MnNb3 [Fm-3m, No. 225] by r2SCAN meta-GGA => magnetic moment 0.00 μB/atom
V2Ni3Pt4 [C2/m] by r2SCAN meta-GGA => magnetic moment 0.00 μB/atom
Na6IF12 [R-3, No. 148] by r2SCAN meta-GGA => magnetic moment 0.05 μB/atom
CuClF10 [P21/c, No. 14] by r2SCAN+rVV10 => magnetic moment 0.00 μB/atom
Ga6Ni6Zr [Immm, No. 71] by r2SCAN meta-GGA => magnetic moment 0.08 μB/atom
CsIrP [P4/nmm] by r2SCAN+rVV10 => magnetic moment 0.08 μB/atom
GaTi2Hf [P4/mmm, No. 123] by r2SCAN meta-GGA => magnetic moment 0.00 μB/atom
Sn6Fe6Mg [P6/mmm, No. 191] by r2SCAN meta-GGA => magnetic moment 0.00 μB/atom
NiMn2CrN [P-4m2, No. 115] by r2SCAN meta-GGA => magnetic moment 0.00 μB/atom
PaNa2S3 [C2/m, No. 12] by r2SCAN meta-GGA => magnetic moment 0.00 μB/atom
Ni6GeTe2 [I4mm] by r2SCAN meta-GGA => magnetic moment 0.03 μB/atom
Pu5Si3 [I4/mcm, No. 140] by r2SCAN meta-GGA => magnetic moment 3.61 μB/atom